[r2SCAN+rVV10] Ta3Mo3S2 in Amm2: density ρ = 11.08 g/cm3, signed distance to the hull of all other phases (positive above) = 277 meV per atom, cohesive energy of the solid = 6.50 eV atom⁻¹, N(E_F) = 0.55 per eV per atom
[r2SCAN+rVV10] SiBAsO6 in P21: electron density-of-states effective mass = 0.79 m_0, hole density-of-states effective mass = 15.69 m_0, minimum interband spacing to the next-higher band over near-edge electron states = 0.41 eV, electron effective mass in the lightest direction = 0.68 m_0, largest principal value of the conduction-band effective mass tensor = 1.20 m_0, magnitude of the exchange splitting of the conduction band edge = 0.00 eV
[r2SCAN+U] Sr7LaMn8Se8O48 in P1 (remark: the magnetic order is undecided): highest magnetic moment on any atom = 3.30 μ_B
[DFT-r2SCAN] PtTe in P63/mmc: bulk modulus B = 129 GPa
[r2SCAN+rVV10] Zr4NbMo12SbO48 in P31m: net magnetization = 0.00 Bohr magnetons per atom
[DFT-r2SCAN] TlRh3O6 in Cmcm (remark: the magnetic order is undecided): net magnetization = 0.06 Bohr magnetons per atom
[DFT-HSE06] Au4Hf3O8 in R-3m: calculated smallest valence-to-conduction band separation at the same k-point = 2.60 eV, calculated E_g^SOC = 2.30 eV
[DFT-r2SCAN] CsCrGeSeS3 in R-3, elements: metals: formation energy of the most stable exchange antisite pair = 2.38 eV
[DFT-r2SCAN] Ni2AlSi3 in Pn-3m: net magnetization = 0.00 Bohr magnetons per atom
[DFT-r2SCAN] Mo13C10 in Immm: net magnetization = 0.00 Bohr magnetons per atom
[DFT-r2SCAN] La2HfZrTa2O12 in Pc: heat of formation = -3.60 eV atom⁻¹
[DFT-r2SCAN] (100) pyrite copper disulfide surface: workfunction = 5.31 eV
[r2SCAN+rVV10] (0001) CaBe2Sb2 surface in P-3m1: VBM depth below vacuum = 4.75 eV
[r2SCAN+rVV10] Ba6Ge3B4N4 in Pm: bulk modulus B = 44 GPa
[r2SCAN+rVV10] AgPb3BiTe5 in Cm: heat of formation = -0.34 eV atom⁻¹
[DFT-r2SCAN] MgPt2Al2 in P-3m1, (01-11) surface (remark: on (01−11), nearest to Pt): energy barrier for dissociating gaseous H2 on the surface (r²SCAN) = 0.2 eV